YScMn2CSi2(0 1 0) surface (space group Cm, No. 8), 3.7 Å film
functional: PBEsol
surface energy per unit area: 2.27 J m-2

MgTi2Nb(1 1 0) surface (space group P4/mmm, No. 123), 9.3 Å film
functional: optB88-vdW
remark: doubtful: it includes the strain energy of another functional's geometry
surface energy per unit area: 1.75 J m-2

ZrTi2V2N5(1 1 0) surface (space group I4/mmm, No. 139), 6.4 Å film
functional: r²SCAN
surface energy per unit area: 1.11 J m-2

Ta6Cr5Mn (space group Immm), (001) surface, 13.0 Å film
functional: HSE06
remark: doubtful: it includes the strain energy of another functional's geometry
surface energy per unit area: 3.23 J m-2

Pd2Au3CuSn6(10-10) surface (space group P-3m1, No. 164), 3.6 Å film
functional: r2SCAN+SOC
remark: doubtful: it includes the strain energy of another functional's geometry
surface energy per unit area: 0.71 J m-2

V2AlN (space group R-3m), (11-20) surface, 7.1 Å film
functional: PBEsol
surface energy per unit area: 2.43 J m-2

Pb4SnSSe4(11-20) surface (space group R3m, No. 160), 4.3 Å film
functional: HSE06
surface energy per unit area: 0.15 J m-2

Ta2Ni3Al(10-10) surface (space group P6_3/mmc, No. 194), 4.2 Å film
functional: MACE-MPA-0 (machine-learned potential)
surface energy per unit area: 2.45 J m-2

MnAuCuAl(1 1 0) surface (space group F-43m, No. 216), 6.5 Å film
functional: MACE-MPA-0 (machine-learned potential)
surface energy per unit area: 1.13 J m-2

HgZn2Te3 (space group Imm2), (010) surface, 13.2 Å film
functional: r²SCAN
surface energy per unit area: 0.30 J m-2

V5GaAl2(1 0 0) surface (space group I4/mmm, No. 139), 5.5 Å film
functional: PBEsol
surface energy per unit area: 2.16 J m-2

SrAu2ZnGa (space group I-4m2), (100) surface, 12.9 Å film
functional: HSE06
remark: doubtful: it includes the strain energy of another functional's geometry
surface energy per unit area: 0.85 J m-2

CdGa2GeO6(0 0 1) surface (space group C2/c, No. 15), 5.2 Å film
functional: PBEsol+D3(BJ)
remark: doubtful: it includes the strain energy of another functional's geometry
surface energy per unit area: 1.19 J m-2

CuO2Br(11-20) surface (space group R-3m, No. 166), 7.9 Å film
functional: r²SCAN
remark: doubtful: it includes the strain energy of another functional's geometry
surface energy per unit area: 0.59 J m-2

YRhZn(10-10) surface (space group P-62m, No. 189), 18.3 Å film
functional: r²SCAN
surface energy per unit area: 1.45 J m-2

InGa3BP5(11-20) surface (space group R3m, No. 160), 7.6 Å film
functional: PET-MAD-S 1.6+D3(BJ) (machine-learned potential)
surface energy per unit area: 0.78 J m-2